| Crystal | Symmetry | Functional | Remark | ΔE_mix vs. P4/mmm Zr3RuZn2 and P4/mmm Zr3RuLi2 [meV/atom] |
|---|---|---|---|---|
| Zr6Ru2LiZn3 | I4mm, tetragonal | LDA (VWN) | doubtful: it includes the strain energy of another functional's geometry | -25.26 |